First-principles data

| compound | system | theory | remark | E<sub>TS</sub> relative to the separated reactants [eV] | activation energy from the adsorbed state [eV] | transition-state energy difference between the inhibited and uninhibited surfaces (inhibited − uninhibited, each at its best site) [eV] |
|---|---|---|---|---|---|---|
| a-SiO<sub>2</sub> with a surface OH coverage of 4.1 per nm² | reaction O-H* + Ru(C6H6)(chd) → O-Ru(C6H6)(chd·H)* (Ru(C6H6)(chd) = (benzene)(1,3-cyclohexadiene)ruthenium) at a full inhibitor layer of (dimethylamino)trimethylsilane (bound by SiMe3(NMe2) + H* → SiC3H9* + C2H7N; 2.8 per nm²), less one molecule per cell,, 1.45 nm² cell | r2SCAN+rVV10 | not checked against measurements; an unconfirmed saddle; one patch of a glass that a learned potential made; the slab has a lower form | 0.72 | 1.43 | 1.05 |